Computed values

monoclinic ThPO3F3 [No. 7] was studied in HSE06, where its calculated VBM–CBM gap equals 7.12 eV.
Within PBE, tetragonal LaCuO [No. 139] is found to have a calculated VBM–CBM gap of 0.00 eV.
trigonal Th2PaO6 [No. 164] was studied in HSE06, where its calculated VBM–CBM gap equals 1.41 eV.
Li2ZrS3 [C2/m] was studied in HSE06, where its calculated VBM–CBM gap equals 2.06 eV.
Within PBE, tetragonal RbLiZnS2 [No. 119] is found to have a calculated VBM–CBM gap of 2.44 eV.
Within PBE, diamond-like BC5 [No. 156] is found to have a calculated VBM–CBM gap of 0.00 eV.
LuHfTaO6 [P-1] was studied in HSE06, where its calculated VBM–CBM gap equals 5.74 eV.
Hg3O [P42/ncm] was studied in r2SCAN+rVV10, where its calculated VBM–CBM gap equals 0.35 eV.
rhombohedral CdHfO3 [No. 161] was studied in HSE06, where its calculated VBM–CBM gap equals 4.07 eV.
SrSO4·2H2O [C2/c] was studied in G0W0 with spin-orbit coupling, where its calculated VBM–CBM gap equals 9.43 eV.
ErAgF4 [P4/mmm] was studied in r²SCAN (remark: 4f levels left out), where its calculated VBM–CBM gap equals 3.11 eV.
Within DD-r2SCANH with spin-orbit coupling, rhombohedral Yb2LuNbO6 [No. 146] is found to have a calculated VBM–CBM gap of 0.70 eV.